Calculated properties

Crystal  Symmetry  Case  Theory  Computed minimum direct band gap [eV]
Cs₂PdS₂  Cmc2₁, orthorhombic  -1.2% isotropic strain within the (100) plane  GW (G0W0 from PBE)  2.454